DFT results

formula; case; method; remark; average Br nearest-neighbor distance [Å]; Br offset from the regular lattice position [Å]; mean undoped-host bond length at the substitution site [Å]
cubic ZnS (F-43m) doped with Br on 1.56% of the S sites (4.0×10²⁰ cm⁻³); neutral dopant in a -43m configuration, repeated periodically, cell clamped at the dopant-free r2SCAN lattice; r²SCAN; not checked against measurements; 2.629; 0.00; 2.334